DFT results

When Y₂Re₃Ru in P6₃/mmc is calculated with PBEsol with the coupling to phonons, the linear specific heat coefficient is 30.44 mJ/(mol K²).

When La5B2N6 in C2/m is calculated with DFT (r2SCAN), the net spin moment is 0.0 μB per atom.

We ran hybrid DFT (HSE06) on Zn₂PbSiP₄ in I4̄ and found that its calculated smallest direct gap is 1.50 eV and its calculated band gap including spin-orbit coupling is 0.97 eV.

We ran hybrid DFT (HSE06) on SrNb₆O₁₆ in Amm2 and found that its calculated band-gap energy is 3.1 eV.

When ZrMoN in P4/nmm is calculated with G₀W₀@r2SCAN, the G0W0 quasiparticle lifetime of electrons 2 eV above the Fermi level is 13.4 fs, the G0W0 electron inelastic mean free path at 2 eV is 5.7 nm, the G0W0 electron inelastic mean free path at 5 eV is 0.9 nm, the quasihole lifetime at 2 eV from one-shot GW is 6.3 fs and the G0W0 hole inelastic mean free path at 2 eV is 2.4 nm.

When NiZnSb in F-43m is calculated with DFT (r2SCAN), the avg. screening shift (Ni 2p3/2) is 0.06 eV.

We ran r2SCAN+rVV10 on Cu₂HgSnTeSe₃ in Cm and found that its heat of formation is -0.3 eV atom⁻¹.

We ran Boltzmann equation in r2SCAN on HfNF in P2₁/c and found that its off-diagonal share of the lattice thermal conductivity at room temperature from r2SCAN Boltzmann transport is 7.24 %, its lattice thermal conductivity anisotropy ratio κ_max/κ_min at room temperature (BTE, r2SCAN) is 2.31, its r2SCAN BTE phonon thermal conductivity κph in the direction of poorest heat conduction at room temperature is 3.55 W/(m K), its average phonon linewidth-to-frequency ratio at room temperature from the Boltzmann transport equation with r2SCAN is 2.54 %, its r2SCAN BTE lattice thermal conductivity at room temperature, averaged over x, y and z is 6.09 W/(m K) and its mean phonon thermal conductivity κph at room temperature and 20 nm grain size calculated with the r2SCAN functional is 3.92 W/(m K).

When La4ZrON4 in R-3m (no spin) is calculated with DFT (r2SCAN), the bulk modulus B0 is 150 GPa.

We ran DFT (r2SCAN) on Sn₂Se₃ in P3̄m1 and found that its electrical resistivity of a square nanowire 8 nm wide at room temperature (r2SCAN) is 137.7 micro-ohm cm.

When HfVBr₆ in R3 is calculated with r2SCAN+U, the heat of formation is -1.5 eV atom⁻¹.

We ran DFT (r2SCAN) on OsGe₂(110) surface in C2/m and found that its electron work function is 4.8 eV.

We ran spin-polarised G₀W₀@r2SCAN+U (with PBEsol+U's spin-orbit coupling added) on spinel MnFe₂O₄ (start: r²SCAN+U) and found that its G0W0(r2SCAN+U) quasiparticle gap including SOC is 1.81 eV, its splitting between majority- and minority-spin conduction band minima (r²SCAN+U+G0W0, SOC included) is 2.10 eV and its energy of the lowest empty d state above the CBM (G0W0 on r2SCAN+U, with SOC) is 0.00 eV.

We ran r2SCAN+rVV10 on CaHg₂Se₂S in Cmc2₁ and found that its heat of formation is -0.8 eV atom⁻¹.

When ZrTiN2 in R-3m is calculated with DFT (r2SCAN), the superconducting gap variation across the Fermi surface (r2SCAN, SOC-corrected where applicable) is 39 %, the r2SCAN London penetration depth λL in the clean limit, including any SOC correction is 36 nm, the r2SCAN superconducting coherence length in the clean limit, including any spin-orbit correction is 43 nm, the electron–phonon coupling constant times mean square phonon energy (r2SCAN, including any spin–orbit correction) is 1182 meV² and the ω_log is 29.7 meV.

When NaLi2Bi in Fm-3m is calculated with r2SCAN+rVV10, the net spin moment is 0.0 μB per atom.

We ran DFT (r2SCAN) on gamma-MnSe and found that its net spin moment is 0.0 μB per atom.

When the (100) surface of Sc6MgIr5 in Immm is calculated with DFT (r2SCAN), the surface formation energy is 1.7 J/m².

We ran DFT (r2SCAN) on Sc2Ni3 in Cmce and found that its elastic shear modulus is 37 GPa and its E is 100 GPa.

We ran DFT (r2SCAN) on the (02-1) surface of Ag3Au2 in P-1 and found that its surface formation energy is 0.9 J/m².

When Ba₂As₂O₇(010) surface in P1̄ is calculated with DFT (r2SCAN), the surface formation energy is 0.4 J/m².

We ran DFT (r2SCAN) on Li3Ca2SbO6 in Fddd and found that its bulk modulus B0 is 78 GPa.

When the (102) surface of Ag2CuAsSe4 in I-4 is calculated with DFT (r2SCAN), the surface formation energy is 0.3 J/m².

When Ba2LaAg5S6 in C2/m is calculated with AMSET (on r2SCAN's bands), the electron mobility (μe) in the PD is 17.3 cm² V⁻¹ s⁻¹ and the photodiode hole mobility μh is 6.5 cm² V⁻¹ s⁻¹.